GGA-PBEsol gives a neutral O vacancy (next to 1 Si and 2 Sn) in Sn2SiGeO8 (Immm) (24-atom cell, from the pure elements) a formation energy E_f of 4.0 eV.
GGA-PBEsol gives a neutral Zn self-interstitial in ZnMgSe2 (P3m1, trigonal) (36-atom cell, μi = μi(pure element)) a formation energy E_f of 1.9 eV.
LAK predicts that a neutral Si vacancy (site 2 of 5) in 15R-SiC (R3m) (70-atom cell, Si-rich) (remark: doubtful: it includes the strain energy of another functional's geometry) has a formation energy E_f of 7.8 eV.
r²SCAN gives a neutral Ru vacancy defect (site 4 of 4) in Ru7Mo (Cmm2, orthorhombic) (supercell of 32 atoms, under molybdenum-rich conditions) (remark: doubtful: it includes the strain energy of another functional's geometry) a formation energy E_f of 3.2 eV.
GGA-PBEsol gives a neutral C vacancy defect in NbZrC2 (R-3m, rhombohedral) (28-atom cell, μi = μi(pure element)) a formation energy E_f of 0.5 eV.
PET-MAD-S 1.6 (machine-learned potential) gives a neutral Mg self-interstitial in AlMg4Sb (R-3m, rhombohedral) (24-atom cell, μi = μi(pure element)) a formation energy E_f of 0.6 eV.
rev-vdW-DF2 predicts that a neutral Te-on-Se antisite in MoWSe2Te2 (P-6m2, hexagonal) (24-atom cell, μi = μi(pure element)) has a formation energy E_f of 0.6 eV.
PBE+D3(BJ) predicts that a neutral As vacancy defect (site 4 of 4) in AlGa5As6 (R3, rhombohedral) (24-atom cell, μi = μi(pure element)) (remark: doubtful: it includes the strain energy of another functional's geometry) has a formation energy E_f of 3.2 eV.
WC predicts that a neutral S-on-Se antisite in Zn2SSe (R3m) (28-atom cell, from the pure elements) (remark: doubtful: it includes the strain energy of another functional's geometry) has a formation energy E_f of -0.3 eV.
GGA-PBE gives a neutral O self-interstitial in ZnMgO2 (R3m, rhombohedral) (28-atom cell, μi = μi(pure element)) (remark: doubtful: it includes the strain energy of another functional's geometry) a formation energy E_f of 1.8 eV.
MACE-MPA-0 (machine-learned potential) predicts that a neutral In vacancy defect (site 1 of 3) in Al2GaIn3P6 (P3m1, trigonal) (36-atom cell, μi = μi(pure element)) has a formation energy E_f of 2.8 eV.
LDA predicts that a neutral W-on-Mo antisite in Mo2WTaSe8 (P-6m2, hexagonal) (36-atom cell, μi = μi(pure element)) (remark: doubtful: it includes the strain energy of another functional's geometry) has a formation energy E_f of 0.5 eV.
MACE-MPA-0+D3(BJ) (machine-learned potential) gives a neutral O vacancy defect (next to 3 Al and 1 Cu) in AlInCu2O4 (P-3m1, trigonal) (32-atom cell, μi = μi(pure element)) a formation energy E_f of 5.6 eV.
rev-vdW-DF2 gives a neutral Ge-on-Se antisite in rhombohedral germanium monoselenide (R3m, rhombohedral) (supercell of 32 atoms, under germanium-rich conditions) a formation energy E_f of 1.3 eV.
r²SCAN gives a neutral Ti vacancy defect (site 1 of 2) in Ti3WO8 (Cmmm, orthorhombic) (24-atom cell, μi = μi(pure element)) a formation energy E_f of 5.2 eV.
GGA-PBE gives a neutral Ge vacancy (3-fold site) in SnSi4C3Ge2 (P3m1) (30-atom cell, from the pure elements) (remark: doubtful: it includes the strain energy of another functional's geometry) a formation energy E_f of -1.5 eV.
GGA-PBE gives a neutral P self-interstitial in Al2PAs (R3m, rhombohedral) (-1% biaxial strain in the (0001) plane (cubic {111}), 28-atom supercell, referenced to the pure elements) (remark: doubtful: it includes the strain energy of another functional's geometry) a formation energy E_f of 3.3 eV.
optB88-vdW predicts that a neutral Pt vacancy defect in a sheet of platinum(IV) selenide (PtSe2) (supercell of 36 atoms, under platinum-rich conditions) (remark: doubtful: it includes the strain energy of another functional's geometry) has a formation energy E_f of 3.0 eV.
SevenNet-l3i5 (machine-learned potential) gives a neutral O vacancy defect in rock-salt magnesia (supercell of 32 atoms, under oxygen-rich conditions) a formation energy E_f of 6.9 eV.
r²SCAN predicts that a neutral Al vacancy defect in AlBNAs (P1, triclinic) (36-atom cell, μi = μi(pure element)) (remark: doubtful: it includes the strain energy of another functional's geometry) has a formation energy E_f of -0.6 eV.
LDA gives a neutral Ge vacancy in Ti2SiGe (Pmmm) (32-atom cell, from the pure elements) (remark: doubtful: it includes the strain energy of another functional's geometry) a formation energy E_f of 2.4 eV.
r²SCAN predicts that a neutral Al-on-P antisite (site 1 of 4) in AlIn4AsP4 (Cm, monoclinic) (30-atom cell, μi = μi(pure element)) (remark: doubtful) has a formation energy E_f of 3.5 eV.
r²SCAN gives a neutral Br vacancy defect in strontium hydride bromide (SrHBr) (P4/nmm, tetragonal) (24-atom cell, μi = μi(pure element)) a formation energy E_f of 4.4 eV.
GGA-PBEsol predicts that a neutral Al vacancy defect in fluorite-type CuAl2 (Fm-3m, cubic) (supercell of 48 atoms, under copper-rich conditions) (remark: doubtful: it includes the strain energy of another functional's geometry) has a formation energy E_f of 2.0 eV.